Computed values

Task: estimate the r2SCAN result for Pt3GaB [Cmcm].
Answer: rigidity modulus 37 GPa and Young's modulus 104 GPa

Q: What does r2SCAN+U give for cobalt pyrovanadate (Co2V2O7) [P21/c]?
A: The rigidity modulus is 51 GPa and the Young's modulus is 132 GPa.

Task: estimate the r2SCAN result for ordered V5Ge1.5Si1.5 [Fmm2].
Answer: rigidity modulus 123 GPa and Young's modulus 291 GPa

Q: What does r2SCAN+U give for CuMgO2 [Cmme]?
A: The rigidity modulus is 93 GPa and the Young's modulus is 235 GPa.

Task: estimate the r2SCAN result for Fe3NiP2 [P-62m].
Answer: rigidity modulus 98 GPa and Young's modulus 249 GPa

Task: estimate the r2SCAN result for zinc silicate-IV.
Answer: rigidity modulus 45 GPa and Young's modulus 121 GPa

Q: What does PBEsol give for Sc7Al3 [Immm]?
A: The rigidity modulus is 25 GPa and the Young's modulus is 66 GPa.

Task: estimate the r2SCAN result for Ba3MgSi8 [R32].
Answer: rigidity modulus 31 GPa and Young's modulus 79 GPa